Calculated properties

According to r²SCAN, monoclinic Nb₆C₅ has a hyperbolic bandwidth of 0.00 eV, a C* (CIE L*C*h) of 6, a CIE 1976 lightness (L*) of 81, a colour coordinate a* of 0.00, a b* value of 6 and a lowest of the three principal plasma energies of 3.37 eV.

According to r²SCAN, MgPdSn (No. 62) has a hyperbolic bandwidth of 0.00 eV, a C* (CIE L*C*h) of 33, a CIE 1976 lightness (L*) of 82, a colour coordinate a* of 2, a b* value of 33 and a lowest of the three principal plasma energies of 4.78 eV.

According to r²SCAN, SrPd2 (P63/mmc) has a hyperbolic bandwidth of 0.00 eV, a C* (CIE L*C*h) of 2, a CIE 1976 lightness (L*) of 77, a colour coordinate a* of 0.00, a b* value of 2 and a lowest of the three principal plasma energies of 1.96 eV.

According to r2SCAN+rVV10, Tl₂PbZr₂S₄ (No. 164) has a hyperbolic bandwidth of 0.00 eV, a C* (CIE L*C*h) of 12, a CIE 1976 lightness (L*) of 66, a colour coordinate a* of 10, a b* value of -8 and a lowest of the three principal plasma energies of 2.97 eV.

At the r²SCAN level, CaMgGa (No. 189) shows a hyperbolic bandwidth of 0.11 eV, a C* (CIE L*C*h) of 3, a CIE 1976 lightness (L*) of 83, a colour coordinate a* of 3, a b* value of 0.00 and a lowest of the three principal plasma energies of 2.85 eV.

According to r²SCAN, SrPd (No. 63) has a hyperbolic bandwidth of 0.00 eV, a C* (CIE L*C*h) of 2, a CIE 1976 lightness (L*) of 72, a colour coordinate a* of 1, a b* value of 1 and a lowest of the three principal plasma energies of 1.87 eV.

According to r2SCAN+rVV10, In₃NbS₂ (No. 187) has a hyperbolic bandwidth of 0.22 eV, a C* (CIE L*C*h) of 5, a CIE 1976 lightness (L*) of 84, a colour coordinate a* of 3, a b* value of 4 and a lowest of the three principal plasma energies of 1.01 eV.

According to r²SCAN, Au₂Al (No. 62) has a hyperbolic bandwidth of 0.00 eV, a C* (CIE L*C*h) of 1, a CIE 1976 lightness (L*) of 85, a colour coordinate a* of 1, a b* value of 0.00 and a lowest of the three principal plasma energies of 4.92 eV.

At the r²SCAN level, NaLiPd (Pnma) shows a hyperbolic bandwidth of 0.00 eV, a C* (CIE L*C*h) of 8, a CIE 1976 lightness (L*) of 78, a colour coordinate a* of 4, a b* value of 7 and a lowest of the three principal plasma energies of 1.91 eV.

According to r²SCAN, YAu2Zn (Fm-3m) has a hyperbolic bandwidth of 0.00 eV, a C* (CIE L*C*h) of 18, a CIE 1976 lightness (L*) of 88, a colour coordinate a* of -3, a b* value of 18 and a lowest of the three principal plasma energies of 6.77 eV.

According to r2SCAN+rVV10, LuGe₃ (No. 63) has a hyperbolic bandwidth of 0.00 eV, a C* (CIE L*C*h) of 5, a CIE 1976 lightness (L*) of 85, a colour coordinate a* of -1, a b* value of 5 and a lowest of the three principal plasma energies of 3.29 eV.

At the r²SCAN level, SrMg₃Tl (No. 107) shows a hyperbolic bandwidth of 0.00 eV, a C* (CIE L*C*h) of 6, a CIE 1976 lightness (L*) of 82, a colour coordinate a* of 5, a b* value of 3 and a lowest of the three principal plasma energies of 5.04 eV.